DFT results

compound; space group; theory; remark; result
CaGaPdSn; R3m; r2SCAN; -; "Vzz at the Ca nucleus -1.28 ×10²¹ V/m²; electric field gradient asymmetry η at the calcium nucleus 0.00; unsigned quadrupole coupling constant (QCC) of Ca 1.26 MHz; Ca NQR frequency ν_NQR (highest line) 0.270 MHz; Vzz at the Pd nucleus 3.57 ×10²¹ V/m²; electric field gradient asymmetry η at the palladium nucleus 0.00"
Co3CrO8; C2/m; HSE06; -; "maximum absolute local magnetic moment on Cr (atomic-sphere integration) 1.68 Bohr magnetons; maximum absolute local magnetic moment on Co (atomic-sphere integration) 1.07 Bohr magnetons"
Sc5Ru4Ga; P4/mmm; r2SCAN; metallic, and in good metals electrons carry most of the heat; "bulk/shear modulus ratio 2.27; longitudinal sound velocity vL 5.51 km s⁻¹; transverse wave speed cT 2.90 km s⁻¹; average sound velocity 3.25 km s⁻¹; ΘD 378 K; lower limit of lattice thermal conductivity 0.96 W/(m K)"
AgHfZr4; P4/mmm; r2SCAN; -; "Hf 5d PDOS at EF (states/eV/Hf atom) 1.20; Zr 4d PDOS at EF (states/eV/Zr atom) 1.10; Ag 4d PDOS at EF (states/eV/Ag atom) 0.043"
ScZr4Zn; P4/mmm; r2SCAN; -; "average Bader charge of Sc 1.00 e; average Bader charge of Zr 0.12 e; average Bader charge of Zn -1.21 e"
Al3FeSc2; R-3m; r2SCAN; -; "imaginary dielectric function ε2 (interband only) at 3 eV 12; imaginary dielectric function ε2 (interband only) at 5 eV 11"
Ti4Co2Al5; P2/m; r2SCAN; -; net magnetization 0.0 Bohr magnetons per atom
Tc3Ir; P63/mmc; r2SCAN; -; "imaginary dielectric function ε2 (interband only) at 3 eV 41; imaginary dielectric function ε2 (interband only) at 5 eV 12"
C10H7F3O3; P-1; r2SCAN+rVV10; -; ΔE(VB1–VB2) 0.05 eV
Bi5Ge2Sr4; P2/m; r2SCAN+rVV10; -; calculated energy band gap 0.0 eV
Ag2AuTe2; C2/m; r2SCAN+rVV10; -; density of electronic states at εF 0.30 per eV per atom
B6NbZr2; P6/mmm; r2SCAN; -; "G 223 GPa; E 519 GPa; Poisson ratio 0.17; ρ 6.34 g/cm³; bulk modulus −V(∂P/∂V) 258 GPa; universal anisotropy 0.24"
Ga4Zr3; Cmcm; r2SCAN; -; average imaginary part of the interband relative permittivity (800–2500 nm) 25
Ba2InO6Pa; Fm-3m; r2SCAN shifted to the HSE06 gap+SOC; -; "threshold energy for direct absorption of 10 per micrometer 6.34 eV; direct absorption coefficient at 589 nm 0.00 per μm; photovoltaic efficiency limit of a 0.5 μm film from direct optical transitions 0.0 %"
Ta5Ga13; Cmmm; r2SCAN; -; E_form -0.2 eV/atom
V2Ni2Pd; P4/mbm; r2SCAN; -; "minimum V–Ni interatomic distance 2.38 Å; minimum Ni–Pd interatomic distance 2.69 Å"
AgBr6Mn; C2/m; r2SCAN+U+rVV10; -; "minimum Mn–Br interatomic distance 2.44 Å; minimum Ag–Br interatomic distance 2.51 Å"
Pt3RhZn; Cmcm; r2SCAN; -; "average Bader volume of Rh 14.2 Å3; average Bader volume of Pt 16.3 Å3; average Bader volume of Zn 9.8 Å3"
Fe3Ir4Ni; I4/mmm; r2SCAN; -; "average Bader volume of Fe 9.3 Å3; average Bader volume of Ni 9.9 Å3; average Bader volume of Ir 16.8 Å3"
Al3CuY2; Cm; r2SCAN; -; E_form -0.5 eV/atom
AgAl3Au4La2; P-4m2; r2SCAN; -; "imaginary dielectric function ε2 (interband only) at 3 eV 6.4; imaginary dielectric function ε2 (interband only) at 5 eV 7.2"
Li8O6Pu; R-3; r2SCAN+U; -; magnetic moment on the plutonium atom 3.57 Bohr magnetons
ScCu4Zn; F-43m; r2SCAN; -; "C11 190 GPa; C12 101 GPa; C44 68.1 GPa"
ordered RuGe0.2Si0.8; P4/mmm; r2SCAN; -; "Ru 4d PDOS at EF (states/eV/Ru atom) 0.13; Ge 4s PDOS at EF (states/eV/Ge atom) 0.061; Ge 4p PDOS at EF (states/eV/Ge atom) 0.090; Si 3p PDOS at EF (states/eV/Si atom) 0.060"